Simulation summary

| Formula | Theory | Shortest bond from adsorbate Pt to surface Si [Å] | Shortest bond from adsorbate Pt to surface Pt [Å] | Shortest bond from adsorbate C to surface Si [Å] | Longest Pt-C bond length within the adsorbate [Å] | C-O bond length within the adsorbate [Å] |
|---|---|---|---|---|---|---|
| Pt(CH2)(CH3)(CO)2 adsorbed on Si-terminated PtSi(011) (axes b < a < c) | rev-vdW-DF2 | 2.46 | 3.04 | 1.84 | 2.26 | 1.15 |